DFT results

| formula | case | functional | remark | result |
|---|---|---|---|---|
| amorphous HfO2 with 6.7 OH groups/nm² | surface Hf atom (bonded to 6 O, and to O of the adsorbate; 3.1 Å below the adsorbate-free surface's top heavy atom) beside the adsorbed product of the step O-HfCl3* + H2O → O-HfCl2(OH)* + HCl (earlier: HfCl4 binds at O-H and loses Cl as HCl), surface coverage 0.84 nm⁻² | HSE06 ΔSCF on r2SCAN+rVV10 geometries | its lab check passed, but had no case like this; one small patch, and a learned potential made the glass; the product may have lower forms; less sure for a transition metal in a compound | Hf 4f7/2 binding energy shift relative to the substrate peak 0.64 eV |
| α-cristobalite SiO2(101) with 4.9 single silanols per nm² | Hf atom (in Cl2HHf; bonded to H and 2 Cl, and to 2 O of the surface) of the adsorbed product of the step O-HfCl3* + H2 → O-HfHCl2* + HCl (earlier: HfCl4 binds at O-H and loses Cl as HCl), coverage 0.61 per nm² | HSE06 ΔSCF on r2SCAN+rVV10 geometries | not checked against measurements; the product may have lower forms; less sure for a transition metal in a compound | Hf 4f7/2 XPS peak shift in binding energy, referenced to Hf with 4 bonded Cl neighbours in HfCl4 vapour -1.51 eV |